First-principles data

hexagonal ordered W0.5Mo0.5Te2 (P-6m2, no. 187), biaxial ε_∥ = +1.5%, (0001) plane by r2SCAN meta-GGA → calculated band gap 0.8 eV
MnPS3 (C2/m), +1.6% biaxial strain in the (001) plane by DFT-LDA → net magnetic moment μ 0.0 μ_B/atom